{"formula": "Ga₃Mn₃Pt₂PdBa₃", "sg": "Cm, no. 8", "xc": "HSE06", "near-Fermi-level density of states (DOS, window half-width ≈ 0.4 eV) [states/eV per atom]": 0.374, "spin polarization P close to the Fermi level [%]": 14.75, "largest local magnetic moment (spin contribution) [Bohr magnetons]": 4.282}
{"formula": "GeSeS", "sg": "Pc, no. 7", "xc": "SevenNet-l3i5+D3(BJ) (machine-learned potential)", "E_f [eV/atom]": -0.31}